Calculated properties

Calculations on tetragonal Br1 Ca3 Cl2 Sb1 in P4/mmm, #123 with revTPSS yield a hole mass (harmonic mean over directions) of 0.373 m_e.
Calculations on r-boron nitride in R3m, #160 (at 6 GPa) with optB88-vdW (remark: doubtful) yield a hole mass (harmonic mean over directions) of 0.909 m_e.